DFT results

crystal, space group, case, method, remark, result
bare alpha-Al2O3 (0001), -, "O atom (bonded to C, and to Al of the surface; accepting an H bond from O) of intact adsorbed acetylacetone (enol), adsorption density 0.73 nm⁻²", PBEsol ΔSCF on r2SCAN+rVV10 geometries, "not checked against measurements; at best metastable, as a reacted form is lower; less sure, as electrons probably drifted into a level that the hole pulls down", O 1s core-level shift vs. C-bonded O in gaseous Hacac 0.68 eV
underdense amorphous InGaZnO4 of density 4.75 g/cm³, -, "O atom (neighbours Zn at 1.85 Å (which has 3 O), Ga at 1.90 Å (4 O), In at 2.12 Å (3 O); 2.68 Å from the defect) at an O vacancy (charge 0; the missing O was bonded to 2 In and 1 Zn; nearest metals In at 2.1 Å, In at 2.2 Å, Zn at 2.5 Å, Zn at 2.8 Å and Zn at 3.6 Å)", HSE06 ΔSCF on r2SCAN geometries, not checked against measurements; a learned potential made the glass, O 1s binding energy relative to the average for oxygen in the defect-free film 0.34 eV
low-cristobalite SiO2 (101) facet terminated by single silanols at 4.9/nm², -, "O atom (in CHNO; bonded to C; accepting 2 H bonds from O) of reacted HNCO (turned into CH2NO2 (with OH from the slab, on Si)), adsorption density 0.61 nm⁻²", HSE06 ΔSCF on r2SCAN+rVV10 geometries, not checked against measurements; other products may be lower, ΔEB(O 1s) relative to C-bonded O in HNCO gas -2.44 eV
amorphous-Al2O3/SnO(001) stack, -, O atom (bonded to 4 Sn at 2.18 to 2.24 Å; 7.6 Å into the SnO from the interface) in a stack, HSE06 ΔSCF on HSE06+D3(BJ) geometries, atoms' shifts narrowly missed their lab check; one small model of the interface, O 1s BE shift (reference: mean peak position inside the SnO) 0.00 eV
In-Zn-O in the amorphous phase (In:Zn at. ratio 1:3), -, "O atom (neighbours Zn at 1.91 Å (which has 4 O), Zn at 2.06 Å (5 O), Zn at 2.08 Å (4 O), In at 2.15 Å (5 O)), non-defective cell, melt-quench realization 1", LAK ΔSCF on r2SCAN geometries, not checked against measurements; a learned potential made the glass, O 1s binding energy relative to the average for oxygen in the defect-free film -0.30 eV
beta-Ga2O3, C2/m, "H_i–V_O center, charge +1, on the O site with 3 Ga at 1.84 to 1.94 Å, atom: O with 4 Ga at 1.92 to 2.08 Å, 2.5 Å from the defect", HSE06 ΔSCF on r2SCAN geometries, such values missed their lab check; the H fills the vacancy, O 1s BE shift referenced to the same crystallographic site in the pristine host 0.73 eV; O 1s core-level binding energy shift relative to the average over O sites in the perfect crystal 0.83 eV
A-type La2O3, -, "O_i–H_i center, charge +1, on the O site with 6 La at 2.73 Å, atom: O with 1 H at 0.98 Å, 6 La at 2.74 to 2.99 Å and 1 O at 3.40 Å, 1.0 Å from the defect", r2SCAN ΔSCF, such values missed their lab check, O 1s BE shift referenced to the same crystallographic site in the pristine host 2.96 eV; O 1s core-level binding energy shift relative to the average over O sites in the perfect crystal 2.70 eV; initial-state contribution to the O 1s core-level shift relative to the same site in the perfect crystal 1.95 eV; final-state relaxation contribution to the O 1s BE shift from the perfect-lattice value at the same site 1.01 eV
In-Zn-O in the amorphous phase (In:Zn at. ratio 2:1), -, "O atom (neighbours In at 2.01 Å (which has 4 O), In at 2.07 Å (6 O), In at 2.14 Å (5 O)), non-defective cell, melt-quench realization 2", LAK ΔSCF on r2SCAN geometries, not checked against measurements; a learned potential made the glass, O 1s binding energy relative to the average for oxygen in the defect-free film -0.01 eV
c-In2O3, -, "point defect O_i, charge 0, atom: O with 1 O at 1.50 Å and 3 In at 2.13 to 2.23 Å, bonded to the defect's own O", HSE06 ΔSCF on r2SCAN geometries, such values missed their lab check, O 1s core-electron binding energy shift (ΔCEBE) relative to the pristine lattice 2.19 eV
a-HfO2/a-InGaZnO4 stack, -, O atom (bonded to 3 Ga at 1.88 to 2.00 Å; 2.9 Å from the defect's centre; 4.8 Å into the amorphous InGaZnO4 from the interface) at an O vacancy (charge 0; 6.5 Å into the amorphous InGaZnO4 from the interface) in a stack, HSE06 ΔSCF, atoms' shifts narrowly missed their lab check; one small model of the interface, O 1s core-level shift (CLS) referenced to the same atom in the defect-free cell -0.39 eV
SiO2 on Si0.75Ge0.25(001) biaxially strained to the Si lattice constant, -, O atom (bonded to 2 Si at 1.65 Å with an angle of 150°; 3.8 Å from the defect's centre; 0.2 Å into the Si0.75Ge0.25 from the interface) at interstitial H (charge +1; 3.8 Å into the Si0.75Ge0.25 from the interface) in a stack, r2SCAN ΔSCF on HSE06 geometries, atoms' shifts narrowly missed their lab check; one small model of the interface; the alloy is an ordered stand-in; includes this model's interface dipole, O 1s CLS vs. mean BE inside defect-free a-SiO2 -0.80 eV
amorphous In-Ga-Zn oxide (In:Ga:Zn = 2:1:2), -, "O atom (neighbours Ga at 1.85 Å (which has 4 O), Zn at 1.93 Å (4 O), Zn at 2.05 Å (4 O), Zn at 2.12 Å (4 O); 3.62 Å from the defect) at an O vacancy holding one H (charge +1; as H on metal; the missing O was bonded to 1 In, 1 Ga and 1 Zn; nearest metals Ga at 1.6 Å, Zn at 2.0 Å, In at 2.4 Å, Zn at 3.5 Å and Zn at 3.7 Å)", HSE06 ΔSCF on r2SCAN geometries, "not checked against measurements; a learned potential made the glass; without the cell's charged background, about 0.2 eV higher per unit of positive charge", O 1s binding energy relative to the average for oxygen in the defect-free film 0.90 eV
a-ZrO2/a-SiO2 stack, -, O atom (bonded to 1 Si at 1.62 Å and 2 Zr at 2.18 to 2.23 Å; 0.6 Å into the amorphous SiO2 from the interface) in a stack, PBEsol ΔSCF on HSE06 geometries, atoms' shifts narrowly missed their lab check; one small model of the interface; includes this model's interface dipole, O 1s CLS vs. mean BE inside a-ZrO2 0.82 eV; initial-state (IS) term of the O 1s core-level shift (CLS) with the mean line inside the amorphous ZrO2 taken as zero 0.05 eV; final-state contribution to the O 1s core-level shift relative to the mean line inside the amorphous ZrO2 0.77 eV
In-Ga-O in the amorphous phase (In:Ga at. ratio 3:1), -, "O atom (neighbours In at 2.12 Å (which has 5 O), In at 2.16 Å (5 O), In at 2.27 Å (5 O), In at 2.34 Å (4 O); 3.14 Å from the defect) at an O vacancy holding one H (charge -1; as H on metal; the missing O was bonded to 4 In; nearest metals Ga at 1.6 Å, In at 2.2 Å, In at 2.3 Å, In at 2.6 Å and In at 3.7 Å)", HSE06 ΔSCF on r2SCAN geometries, "not checked against measurements; a learned potential made the glass; it may ionize in a larger cell; metals trap two of the electrons, and in HSE06 such forms are almost never as stable as charge +1; without the cell's charged background, about 0.2 eV higher per unit of positive charge", O 1s binding energy relative to the average for oxygen in the defect-free film 0.08 eV
Ga-Zn-O in the amorphous phase (Ga:Zn at. ratio 1:5), -, "O atom (neighbours Ga at 1.87 Å (which has 4 O), Zn at 2.00 Å (4 O), Zn at 2.06 Å (3 O), Zn at 2.08 Å (4 O)), non-defective cell, melt-quench realization 1", r2SCAN ΔSCF, not checked against measurements; a learned potential made the glass, O 1s binding energy relative to the average for oxygen in the defect-free film 0.28 eV
orthorhombic-phase (100) HfO2 on top of a-Al2O3, -, O atom (bonded to 2 Al at 1.83 to 1.98 Å and 2 Hf at 2.12 to 2.25 Å; at the interface) in a stack, PBEsol ΔSCF on HSE06 geometries, atoms' shifts narrowly missed their lab check; one small model of the interface, O 1s core-level shift relative to the mean binding energy inside orthorhombic HfO2 0.86 eV; initial-state part of the O 1s shift (relative to the mean line inside the orthorhombic HfO2) 0.36 eV; final-state (screening) part of the O 1s shift (relative to the mean line inside the orthorhombic HfO2) 0.50 eV